{"compound": "Ca2Pd2Au3", "space_group": "C2/m, No. 12", "system": "(001)-oriented surface, 6.4 Å thick layer", "method": "PBEsol", "density of states within about 0.2 eV of the Fermi level [states/eV per atom]": 0.442}
{"compound": "InSbO3", "space_group": "R-3, No. 148", "system": "2D form, 3-layer slab", "method": "HSE06+D3(BJ)", "calculated band gap [eV]": 4.29}